Computed values

| formula | symmetry | system | functional | remark | result |
|---|---|---|---|---|---|
| hydroxylated monoclinic HfO₂(1̄11), with 2.3 terminal OH and 2.3 bridging OH per nm² | - | reaction O-H* + ZrBr4 → O-ZrBr3* + HBr (first ligand exchange), 1.31 nm² cell | r2SCAN+rVV10 | - | highest occupied orbital energy E_HOMO of the unreacted slab (vacuum level at zero) -7.02 eV; E_LUMO of the slab vs. vacuum (before the step) -2.18 eV |
| p(2×2)-O on Ru(0001) at a quarter monolayer in hcp hollows | - | band of the symmetric Ru-N stretch of N bonded to two C and two Ru (mixed with the motion of the slab's own bonds; skeletal bend at N bonded to two C and two Ru; one mode per cell) at the reacting site after the step Ti(NMe2)4 → Ti(NMe2)3* + NMe2*, 1.0 nm² cell | GGA-PBEsol | the product may have lower forms | average bond length for the stretching mode 2.104 Å |
| alpha-gallium nitride | - | Zn_Ga–Zn_Ga pair, charge 0, spin 1, about Cs symmetry, nucleus: Ga with 4 N at 1.93 to 1.94 Å, 1.93 Å from the atom with the most spin | r2SCAN on HSE06 geometries | probably depends on the cell's size; the isotropic part lacks core polarization; in a test radical the isotropic part was over 25% off the all-electron value | Fermi contact term for ⁶⁹Ga -57.2 MHz; dipolar hyperfine coupling T(⁶⁹Ga) (A∥ = A_iso + 2T) 1.48 MHz |
| Ga-Zn-O in the amorphous phase (Ga:Zn at. ratio 1:1) | - | Zn atom (bonded to 4 O at 1.91 to 2.15 Å), defect-free, quenched sample 3 | LAK on r2SCAN geometries | such values missed their lab check; a learned potential made the glass | C_Q(⁶⁷Zn) 27.1 MHz |
| disilicon dinitride oxide | Cmc2₁ | B_Si–B_Si pair, in its lowest form at each charge | r²SCAN | the pair may not be bound; not checked against measurements | lowest principal value of the force dipole tensor at defect charge q = -2, Fermi level at the top of the valence band (positive when it dilates the crystal) -11.9 eV; P2 (principal elastic dipole components ordered P1 ≤ P2 ≤ P3, positive = expansive), q = -2, EF = E_VBM -9.9 eV; elastic dipole tensor, max. principal value (q = -2, EF at VBM, > 0 for expansion) -8.4 eV |
| Ti(N(CH3)2)2Cl2 adsorbed on Al-terminated γ-TiAl(110) precovered with 6.6 H per nm² | - | 1.37 nm² cell | optB88-vdW//rev-vdW-DF2 | the same calculation in rev-vdW-DF2 missed its lab check on clean surfaces; the layer rearranges into a lower form than its reference | adsorption energy (negative values indicate binding) -2.72 eV; change in E_ads with respect to the pristine surface (positive = less strongly bound) -0.31 eV |
| O vacancy with added H and Cl near the interface of Si4O5N2 on Si(001) | - | 0.3 Å into the amorphous Si4O5N2 from interface 1 | r²SCAN | one site in one model; shallow levels aren't counted; its depth differs with its charge | stable charge q for EV ≤ EF ≤ EC of Si 0.00 e |
| amorphous In-Zn oxide (In:Zn = 1:1) | - | In atom (with a share of the trapped electrons; neighbours O at 2.14, 2.15 and 2.21 Å; nearest metal Zn at 2.75 Å; 3.14 Å from the defect) at interstitial H (charge -1; as a hydroxyl; nearest metals Zn at 2.5 Å, Zn at 2.7 Å, In at 2.8 Å, In at 2.8 Å and In at 3.0 Å) | HSE06 on r2SCAN geometries | such values missed their lab check, which had only other elements; a learned potential made the glass; it may ionize in a larger cell; metals trap two of the electrons, and in HSE06 such forms are almost never as stable as charge +1 | C_Q(¹¹⁵In) 324 MHz; electric field gradient asymmetry parameter 0.82 |